Simulation summary

Bi2ZnCrO6 (P1) by r²SCAN+U → zinc electric field gradient (V_zz) 4.58 ×10²¹ V/m², Zn-site field-gradient asymmetry parameter 0.72, magnitude of the Zn quadrupole coupling constant 13.5 MHz, maximum zinc nuclear quadrupole resonance (NQR) frequency 3.74 MHz, chromium electric field gradient (V_zz) -7.33 ×10²¹ V/m², Cr-site field-gradient asymmetry parameter 0.60
Tl4Y3NpS8 (R-3m) by r²SCAN+rVV10 → yttrium electric field gradient (V_zz) 1.93 ×10²¹ V/m², Y-site field-gradient asymmetry parameter 0.15